Calculated properties

HSE06 on r2SCAN geometries gives an O atom (bonded to 1 In, 1 Ga and 1 Zn at 1.84 to 2.11 Å) in amorphous InGaZnO4 of low density (5.24 g/cm³) (defect-free, quenched sample 1) (remark: such values missed their lab check; a learned potential made the glass) a quadrupole coupling C_Q of ¹⁷O of 5.00 MHz.